Computed values

1. orthorhombic Cu$_3$Ni$_2$ (Immm), (001) facet, 18.6 Å film: DFT-PBEsol work function Φ 4.81 eV
2. orthorhombic CuAuSb (Pmm2), (010) facet, 10.5 Å film: r²SCAN+SOC work function Φ 4.83 eV
3. orthorhombic BiYbSb (Amm2), (100) facet, 11.4 Å film: DFT-PBE work function Φ 3.80 eV
4. hexagonal AgCo (P$\bar{6}$m2), (11$\bar{2}$0) facet, 6.8 Å film: DFT-PBE work function Φ 4.30 eV
5. rhombohedral Ba$_2$N (dibarium nitride) (R$\bar{3}$m), (11$\bar{2}$0) facet, 10.1 Å film: DFT-PBE work function Φ 2.14 eV
6. tetragonal LaB$_5$C (P4mm), (110) facet, 14.7 Å film: DFT-PBE work function Φ 4.49 eV
7. Cd2NF (R-3m), (11-20) surface, 3.5 Å film: AM05 work function Φ 4.25 eV
8. CuAu-type BiNa, (110) facet, 7.2 Å film: DFT-PBE work function Φ 3.47 eV
9. dhcp aluminum (P6$_3$/mmc), (0001) facet, 11.8 Å film: PBEsol+D3(BJ) work function Φ 4.12 eV [expt.: Al (phase not stated): work function 4.2 eV (average over surfaces)]
10. WTe$_2$ (tungsten ditelluride), point defect Ta$_{W}$ in a sheet, 14.3% Ta: DFT-PBEsol work function Φ 4.87 eV
11. 211 MAX phase AlNb$_2$C, (10$\bar{1}$0) facet, 13.5 Å film: DFT-PBE work function Φ 3.99 eV
12. hexagonal NbNaSeS (P$\bar{6}$m2), (11$\bar{2}$0) facet, 5.1 Å film: DFT-PBE work function Φ 3.70 eV
13. Li₆AgZn(101̄0) surface (R3̄m, no. 166), 5.2 Å thick film: DFT-r2SCAN work function Φ 2.99 eV
14. ordered Hf$_{0.75}$Zr$_{0.25}$SnSe$_4$, freestanding sheet: DFT-PBEsol work function Φ 5.87 eV
15. Al$_3$NiPt, (11$\bar{2}$0) thin film, about 8 Å thick, with Ge for the outermost Al: DFT-PBE work function Φ 4.67 eV
16. ordered NiGe$_{0.5}$Si$_{0.5}$, (100) thin film, about 9 Å thick, with Pt for the outermost Ge: RPBE work function Φ 4.87 eV